First-principles data

At the RPBE//r²SCAN+rVV10 level, the reaction Mg-O-H* + Zr(NMe2)4 → Mg-O-Zr(NMe2)3* + HNMe2 (next cycle's ligand exchange; following O-H* + MgCp2 → O-Mg(C5H5)* + CpH and then O-Mg(C5H5)* + H2O → O-Mg(OH)* + CpH; the grafted Mg is bonded to two O and one OH of the surface) on α-cristobalite SiO2(101) with a single-silanol density of 4.9 nm⁻² (A_cell = 1.63 nm²) (remark: r2SCAN+rVV10 missed its lab check on barriers; a barrierless path may exist; a lower path may exist; the starting surface has a lower form) shows a barrier height ΔE‡ referenced to the adsorbed reactant state of 0.53 eV, a transition-state energy relative to the separated reactants of -0.23 eV, a transition-state energy relative to the adsorbed products of 1.11 eV and an overall barrier Eb (biggest climb from any state to a downstream state, up to and including desorption) of 0.53 eV. At the rev-vdW-DF2//r²SCAN+rVV10 level, the etch step (*N)2(*NH)Si(NH2) + HF(g) + MeOH(g) → (*N)2(*NH)SiF + CH3OH(g) + NH3(g) (HF replacing NH2, with MeOH as the proton's relay) on β-Si3N4(0001) with 6.0 NH2 and 6.0 NH per nm² (1.50 nm² cell) (remark: r2SCAN+rVV10 missed its lab check on barriers; other bonds change too) shows an intrinsic barrier from the adsorbed state of 1.20 eV. According to HSE06-D3(BJ)//r²SCAN+rVV10 with a ωB97M-V cluster correction, the etch step (*Si)(*SiH)2Si(OCH3) + HCl(g) → (*Si)(*SiH)SiCl(OCH3) + *SiH2 (HCl breaking the Si-Si chain bond) on Si(110):H (1 H per top Si) (A_cell = 1.25 nm²) (remark: r2SCAN+rVV10 missed its lab check on barriers) has a ΔE‡ relative to the adsorbed reactants of 1.73 eV, a transition-state energy relative to the separated reactants of 1.53 eV, an Ea (reverse) of 1.38 eV and an overall Ea (max. rise from any state to a later state) of 1.73 eV. According to rev-vdW-DF2//r²SCAN+rVV10, the reaction SnH4(g) → SnH3* + H* (dissociative adsorption) at the two atoms of one dimer (bare Ge and bare Ge) on clean (001) surface of silicon with 2×1 periodicity (in-plane supercell area 2.36 nm²) (remark: r2SCAN+rVV10 missed its lab check on barriers) has a forward reaction barrier from the adsorbed state of 0.35 eV.